Computed values

* dissociation of adsorbed CHOH into adsorbed HCO and an adsorbed H atom on Si-terminated IrSi(011) (axes b < a < c): RPBE//rev-vdW-DF2 (remark: not checked against measurements) ΔE_rxn (species adsorbed separately) -0.66 eV
* substitutional Ge at the Al site 2.1 Å below the Al/Ni-terminated NiAl(110) surface: rev-vdW-DF2 (remark: this method missed its lab check on pure metals) substitution energy of Ge for Al relative to bulk Ge and bulk Al 0.93 eV, impurity segregation energy, E(this site) − E(same site type 4.2 Å deep) -0.15 eV